{"formula": "GdCoGe₃", "sg": "I4mm", "xc": "SevenNet-l3i5 (machine-learned potential)", "remark": "without LO-TO splitting", "top optical phonon [cm⁻¹]": 309}
{"formula": "Sr₄In₂P", "sg": "I4₁/amd", "xc": "BLYP", "remark": "doubtful: it includes the strain energy of another functional's geometry", "energy of formation [eV per atom]": -0.68}
{"formula": "Mg₃Sn₂S₂Te₃", "sg": "R3m", "xc": "PET-OMat-S (machine-learned potential)", "remark": "without LO-TO splitting", "top optical phonon [cm⁻¹]": 272}
{"formula": "ZnY₂Pd₃", "sg": "P4/mmm", "xc": "r2SCAN", "volume [Å³ per atom]": 19.0}
{"formula": "SrZn₇O₈", "sg": "P3m1", "xc": "r2SCAN", "density [g/cm³]": 5.452, "mean distance to the nearest neighbour [Å]": 1.990, "lattice constant a [Å]": 6.669, "lattice constant c [Å]": 5.324, "mean distance from the Sr site to its 4 nearest neighbours [Å]": 2.321}
{"formula": "RuBi2O6", "sg": "C2/m", "case": "-0.8% biaxial strain in the (100) plane", "xc": "PBEsol", "density of states within about 0.4 eV of the Fermi level [states/eV per atom]": 0.328, "energy relative to the unstrained cell [meV/atom]": 1.495, "mean in-plane stress, positive in tension [GPa]": -2.039}
{"formula": "BaInGaO₄", "sg": "Imma", "xc": "evGW0@r2SCAN", "calculated band gap [eV]": 3.00}
{"formula": "RhNiAgIn3", "sg": "Amm2", "case": "+2% biaxial strain in the (001) plane", "xc": "SevenNet-0 (machine-learned potential)", "energy relative to the unstrained cell [meV/atom]": 4.466, "mean in-plane stress, positive in tension [GPa]": 1.924}
{"formula": "alpha-Ti", "xc": "r2SCAN", "remark": "without LO-TO splitting", "top optical phonon [cm⁻¹]": 173}
{"formula": "TiNb3S4Se4", "sg": "P3m1", "case": "at 6 GPa", "xc": "r2SCAN+D3(BJ)", "volume [Å³ per atom]": 18.9}
{"formula": "cubic perovskite BaSiO₃", "xc": "r2SCAN", "mean electron mass [electron masses]": 0.25}
{"formula": "Ag2AuSbTe4", "sg": "I-42m", "xc": "r2SCAN", "volume [Å³ per atom]": 32.7}